First-principles data

gaseous Te(NH2)(OtBu), name: amido(tert-butoxo)tellurium
functional: ωB97X-D3(BJ)
Te-N distance: 1.979 Å
Te-O distance: 1.955 Å
N-Te-O angle: 102 degrees